Calculated properties

We ran ωB97M(2)//PBE0-D3(BJ) on the gas-phase reaction Al(C2H5)3 → Al(C2H5) + CH3CH2CH2CH3 (remark: not checked against measurements) and found that its enthalpy change for the reaction at 298 K is 114.4 kJ/mol. When the gas-phase reaction CH2CHCHCCCH2 → CH2CCHCCCH2 + H is calculated with ωB97M-V//PBE0-D3(BJ) (remark: not checked against measurements), the enthalpy change for the reaction at 298 K is 373.6 kJ/mol. When the gas-phase reaction Mo(MeCp)(CO)2(NO) + SiH(NH2)3 → MoH(CO)2(NO) + Si(NH2)3(cyclo[C(CH3)CHCHCHCH]) (second reactant: a molecular model of a hydride on nitride; surface modeled: silicon nitride) is calculated with r²SCAN-D4//ωB97X-D3(BJ) (remark: not checked against measurements), the molar reaction enthalpy ΔrH at T = 298 K is 304.9 kJ/mol. When the gas-phase reaction between WOCl4 and SiH2 yielding the insertion product WO(SiH2Cl)Cl3 is calculated with r²SCAN-D4//ωB97X-D3(BJ) (remark: the same calculation in ωB97M-V missed its lab check on transition metals' reaction enthalpies), the molar reaction enthalpy ΔrH at T = 298 K is -257.5 kJ/mol. When the gas-phase reaction CH3CH(CH3)NC(CH3)NC(CH3)CH3 → CH3CHNC(CH3)NC(CH3)CH3 + CH3 is calculated with optB88-vdW//PBE0-D3(BJ) (remark: not checked against measurements), the enthalpy change for the reaction at 298 K is 283.6 kJ/mol. We ran PBE0-D3(BJ)//ωB97X-D3(BJ) on the gas-phase reaction Hf(CH3O)(MeCp)2(CH3) + cyclo[CH2SiH2CH2SiH2] → Hf(CH2SiH2CH2SiH2CH3)(CH3O)(MeCp)2 (second reactant: a molecular model of a carbosilane ring of two Si; surface modeled: a low-k organosilicate) (remark: not checked against measurements) and found that its molar reaction enthalpy ΔrH at T = 298 K is -109.7 kJ/mol. We ran CCSD(T)//ωB97X-D3(BJ) on the gas-phase ligand exchange SiH2I2 + Zn(C2H5)2 → SiHI2CH2CH3 + ZnH(C2H5) (remark: not checked against measurements) and found that its molar reaction enthalpy ΔrH at T = 298 K is -34.9 kJ/mol. When the gas-phase reaction cyclo[C(CH3)CH2CH2CHCHCH] → cyclo[C(CH3)CHCH2CHCHCH] + H is calculated with PBE0-D3(BJ) (remark: not checked against measurements), the enthalpy change for the reaction at 298 K is 299.6 kJ/mol and the entropy of reaction at 298 K and 1 bar is 116 J/(mol K). We ran CCSD(T)//PBE0-D3(BJ) on the gas-phase reaction Ta(vinyl)Cl4 → TaHCl4 + C2H2 (remark: not checked against measurements) and found that its ΔH(298 K) of reaction is 167.8 kJ/mol. When the gas-phase reaction Al(C2H5)Cl2 → Al(CH2)Cl2 + CH3 is calculated with r²SCAN+rVV10//PBE0-D3(BJ) (remark: not checked against measurements), the enthalpy change for the reaction at 298 K is 317.4 kJ/mol. We ran PW6B95-D3(BJ)//ωB97X-D3(BJ) on the gas-phase silylation NbCl5 + SiHCl3 → Nb(SiCl3)Cl4 + HCl (remark: not checked against measurements) and found that its molar reaction enthalpy ΔrH at T = 298 K is 88.6 kJ/mol. We ran RPBE//PBE0-D3(BJ) on the gas-phase reaction MoOBr → MoO + Br (remark: not checked against measurements) and found that its enthalpy change for the reaction at 298 K is 382.3 kJ/mol. We ran CCSD(T)//PBE0-D3(BJ) on the gas-phase reaction CH3CH(OH)CH2NCH2 → CH3C(CH2)OH + CH2NH (remark: not checked against measurements) and found that its enthalpy change for the reaction at 298 K is 63.7 kJ/mol. When the gas-phase reaction AsH2(OiPr) → AsH2(OH) + propene is calculated with PBE0-D3(BJ) (remark: not checked against measurements), the ΔH(298 K) of reaction is 77.1 kJ/mol and the entropy of reaction at 298 K and 1 bar is 168 J/(mol K). When the gas-phase reaction AsH3 → AsH + H2 is calculated with ωB97M(2)//PBE0-D3(BJ) (remark: not checked against measurements), the ΔH(298 K) of reaction is 170.7 kJ/mol. We ran r²SCAN-D4//PBE0-D3(BJ) on the gas-phase reaction Zn(OEt)2 + H2O → Zn(OH)(OEt) + EtOH (remark: not checked against measurements) and found that its ΔH(298 K) of reaction is -0.6 kJ/mol.